Computed values

## KNaGeAs2 (Ima2), -1.5% biaxial strain in the (001) plane, other dimensions held
WC results
energy relative to the unstrained structure: 2.381 meV/atom
half-trace of the in-plane stress tensor (compression negative): -0.982 GPa

## orthorhombic potassium lanthanum ruthenium oxide KLaRu₂O₆ (Amm2), under biaxial strain of +1.5% in the (001) plane
DFT (PBEsol) results
energy relative to the unstrained structure: 5.738 meV/atom
half-trace of the in-plane stress tensor (compression negative): 5.113 GPa

## antiperovskite SnCa₃O, under biaxial strain of +1.5% in the (001) plane, other dimensions fixed
DFT (PBE) results
energy relative to the unstrained structure: 3.948 meV/atom
half-trace of the in-plane stress tensor (compression negative): 1.840 GPa

## orthorhombic platinum palladium tin silicide PtPdSnSi (Pmc2₁), under biaxial strain of -1.5% in the (010) plane, other dimensions fixed
PET-OMat-S (machine-learned potential) results
energy relative to the unstrained structure: 6.798 meV/atom
half-trace of the in-plane stress tensor (compression negative): -4.145 GPa

## AgCd2AlS4 (Pmn21), +3% biaxial strain in the (001) plane, other dimensions held
MACE-MPA-0 (machine-learned potential) results
energy relative to the unstrained structure: 14.92 meV/atom
half-trace of the in-plane stress tensor (compression negative): 3.104 GPa

## orthorhombic indium gallium phosphide InGaP₂ (Pmn2₁), uniaxial [100] strain of +1%
MACE-MPA-0+D3(BJ) (machine-learned potential) results
energy relative to the unstrained structure: 0.661 meV/atom
applied uniaxial stress (σ > 0 for tension): 0.917 GPa

## ZrTiO4 (I-4m2), +4.5% biaxial strain in the (001) plane
WC results
energy relative to the unstrained structure: 41.53 meV/atom
half-trace of the in-plane stress tensor (compression negative): 11.53 GPa

## monoclinic chromium aluminum boride CrAlB₃ (Cm), under biaxial strain of -3% in the (001) plane, other dimensions fixed
DFT (PBE) results
energy relative to the unstrained structure: 28.92 meV/atom
half-trace of the in-plane stress tensor (compression negative): -18.03 GPa

## epsilon-indium sulfide, under biaxial strain of +1.5% in the (112̄0) plane
PET-OMat-S (machine-learned potential) results
energy relative to the unstrained structure: 3.020 meV/atom
half-trace of the in-plane stress tensor (compression negative): 1.396 GPa

## orthorhombic scandium lead niobium oxide ScPb₂NbO₆ (Pmm2), uniaxial [010] strain of +1%
DFT (r2SCAN) results
energy relative to the unstrained structure: 0.679 meV/atom
applied uniaxial stress (σ > 0 for tension): 1.696 GPa

## Bi₂SSeTe, freestanding sheet, both in-plane lattice constants changed by -0.75%
DFT (PBEsol) results
energy relative to the unstrained structure: 1.120 meV/atom
average in-plane stress σ2D (+ tensile, − compressive): -0.644 N/m

## ZnSiO3 (Ibam), -0.5% uniaxial strain along [010]
SevenNet-0 (machine-learned potential) results
remark: doubtful
energy relative to the unstrained structure: 0.044 meV/atom
applied uniaxial stress (σ > 0 for tension): -0.177 GPa